*CF2O → *CFO + *F over Rh(111); optB88-vdW//rev-vdW-DF2 (remark: the same calculation in rev-vdW-DF2 missed its lab check; no saddle was found on the path); E_a along the proposed path (from the adsorbed reactant) 0.10 eV; maximum energy along the proposed reaction path, relative to the gas-phase reactant -0.51 eV
NH2/NH-terminated amorphous Si3N4 (4.3 NH2/nm², 4.3 NH/nm²), reaction [CH3O3S]* + Ru(EtCp)2 → EtCp* + [CH3O3S]Ru(EtCp) (Ru(EtCp)2 = bis(ethylcyclopentadienyl)ruthenium) at a full inhibitor layer of methanesulfonic acid (bound by MeSO3H + NH2* → CH3SO3* + NH3; 3.4 per nm²), 1.16 nm² of surface per supercell; rev-vdW-DF2//r2SCAN+rVV10 (remark: not checked against measurements; from a constrained structure, not a true saddle; its edge-sharing tetrahedra may be unusually reactive; one patch of a glass that a learned potential made; the slab has a lower form); saddle-point energy relative to the isolated reactants 5.26 eV; energy barrier with respect to the adsorbed state 5.94 eV
C6H6 adsorbate on Ir(211); r2SCAN+rVV10//rev-vdW-DF2 (remark: the same calculation in rev-vdW-DF2 missed its lab check); adsorption energy ΔE_ads (exothermic negative) -3.14 eV; formation energy relative to CH4(g) and H2(g) 4.13 eV
thermal ALD of Mo on Mo(110) from MoO2I2, then HCHO, doses: 10 Pa for 2 s then 100 Pa for 10 s, with 5 s purges; a mean-field microkinetic model on r2SCAN+rVV10//rev-vdW-DF2 (worse than guessing on published processes) (remark: this model missed its lab check; saturation is unsure, as dense layers rebuild the surface; no growth of Mo, with solid MoO2 favoured; that may be false, as this functional puts deposition too far uphill); net Mo growth per cycle at 400 °C 0.00 atoms/nm²
zero-bias junction of FE HfO2(111) (Pca2_1) with Mo-terminated MoN(0001) on both sides, thickness 6 cation planes, NiAs-structured MoN strained in plane to the ferroelectric, atomically sharp interfaces, monodomain, polarization with respect to the cubic fluorite phase; PBEsol on r2SCAN+rVV10 geometries (remark: the same calculation in r2SCAN+rVV10 missed its lab check; the electrode is strained by up to 5.9%; includes any change in the interface's bonding); n-type Schottky barrier for P away from the electrode relative to P toward it 0.10 eV
gas-phase dissociative ionization e⁻ + Ti(tBu)Cl3 → TiCl3⁺ + tBu + 2 e⁻; r2SCAN-D4//ωB97X-D3(BJ) (remark: not checked against measurements); reaction threshold energy from thermochemistry at 0 K 10.65 eV
diffusion of the W vacancy in bulk tetragonal WSi2; DFT-PBEsol (remark: the same calculation in r2SCAN missed its lab check); migration activation energy 6.02 eV
free-standing monolayer WSe2 (2H) under 2% biaxial tension; DFT-HSE06; calculated band gap, E_g 1.79 eV
bulk SiGe (F-43m) in which 3.7% of the germanium sites are occupied by nitrogen (impurity density 8.7×10²⁰ cm⁻³), ordered alloy at its undoped r2SCAN lattice constants, regularly spaced neutral dopants with local 3m symmetry, without spin-orbit effects; HSE06 on r2SCAN geometries (remark: not checked against measurements; another form is close in energy, and other methods may prefer it; one dopant per cell can't show mixed charge states); free carriers per dopant in the host bands 0.00
H-covered In0.5Ga0.5P(001)-2×2, reaction H(g) + H* → H2(g) (abstraction by a radical) at a surface P atom, one H on each dimer, 1.28 nm² cell; RPBE//r2SCAN+rVV10 (remark: not checked against measurements; one random arrangement of the alloy); ΔE_rxn from the separated reactants to the separated products -1.40 eV
Pt5Al3 (space group Pbam), r2SCAN-optimized geometry with lattice parameters c < a < b; r2SCAN + spin-orbit coupling; ballistic-limit conductance per cross-sectional area, current crossing the (001) plane 0.331 ×10¹⁵ S/m²; ballistic-limit conductance per cross-sectional area, current crossing the (100) plane 0.301 ×10¹⁵ S/m²; ballistic-limit conductance per cross-sectional area, current crossing the (010) plane 0.409 ×10¹⁵ S/m²; ballistic-limit conductance per cross-sectional area, current crossing the (110) plane 0.336 ×10¹⁵ S/m²; ballistic-limit conductance per cross-sectional area, current crossing the (101) plane 0.322 ×10¹⁵ S/m²; ballistic-limit conductance per cross-sectional area, current crossing the (011) plane 0.355 ×10¹⁵ S/m²
layered Ruddlesden-Popper perovskite Ca2HfO4, (001) film under -2% biaxial strain, Pbca; r2SCAN+rVV10 (remark: not checked against measurements); mean Ca–X distance (X = bonded atom) 2.340 angstrom; smallest nearest-neighbor distance around Ca 2.251 angstrom; ECN of Ca 5; maximum deviation of calcium from its ideal crystallographic position 0.32 angstrom; mean Hf–X distance (X = bonded atom) 2.067 angstrom; smallest nearest-neighbor distance around Hf 2.057 angstrom